Calculated properties

| formula | space group | system | method | remark | result |
|---|---|---|---|---|---|
| bare InP(110) surface | - | neutral N atom on P's site, 1.47 nm² cell | r²SCAN+rVV10 | - | q(N) from Bader partitioning, first atomic layer -1.44 e; Bader atomic charge of N in layer 2 -1.46 e; Bader atomic charge of N in layer 3 -1.46 e; q_Bader(N), fourth atomic layer -1.46 e; Bader charge of the N atom in the sixth atomic layer -1.46 e |
| ordered GeSe0.25S0.75 | P-1, triclinic | nitrogen on the selenium site (N_Se), an ordered alloy | r²SCAN+rVV10 | - | Bader charge of the N atom in charge state -1 -1.56 e |
| bare AlAs(110) surface | - | reaction N (adatom) + As (top layer) → N (top layer) + As (adatom) (incorporation of an adatom), 1.36 nm² cell | r²SCAN+rVV10 | includes a rearrangement of the surface | net Bader charge of the top-layer N atom -2.42 e |